1. hexagonal zirconium mononitride in P6_3/mmc, under biaxial strain of -1.5% in the (11-20) plane, other dimensions fixed: DFT (PBEsol) (remark: doubtful) mean Fermi velocity 4.859 10⁵ m/s
2. Ti5Cr2N7 in C2/m, C2/m order with 33% unlike pairs: SevenNet-0 (machine-learned potential) energy relative to the C2/m order with 38% unlike pairs 7.391 meV/atom